First-principles data

formula	system	functional	remark	result
Hf0.5Zr0.5O2 in the antipolar Pbca structure with a cation-site Sn doping level of 6.25%	stress-free, one quasi-random Hf15Zr15Sn2O64 cell	r2SCAN+rVV10	-	effective coordination number of Sn 6.9; mean bond length of Sn 2.130 Å; effective coordination number of Hf 6.9; mean bond length of Hf 2.136 Å; effective coordination number of Zr 6.8; mean bond length of Zr 2.148 Å
Ti-site-substituted SrTiO3 in the perovskite structure (6 Sn per 8 f.u.)	one quasi-random cell, stress-free, space group P21	r2SCAN+rVV10	not checked against measurements	effective coordination number of Sn 6; largest displacement of Sn from its ideal site 0.02 Å; mean bond length of Ti 1.954 Å; shortest bond of Ti 1.861 Å; effective coordination number of Ti 5.6; largest displacement of Ti from its ideal site 0.11 Å
rutile (101) TiO2/SnO2 SL	1 and 1 cation planes in turn, stress-free, space group Pc	r2SCAN+rVV10	not checked against measurements	effective coordination number of Sn 6; largest displacement of Sn from its ideal site 0.01 Å; largest displacement of O from its ideal site 0.09 Å
polar orthorhombic (Pca21) Hf0.5Zr0.5O2 with Sn on 6.25% of the cation sites and uncompensated vacancies on 1.56% of the O sites	stress-free, one quasi-random Hf15Zr15Sn2O63 cell	r2SCAN+rVV10	-	effective coordination number of Sn 6.0; mean bond length of Sn 2.203 Å; effective coordination number of Hf 6.7; mean bond length of Hf 2.128 Å; effective coordination number of Zr 6.7; mean bond length of Zr 2.143 Å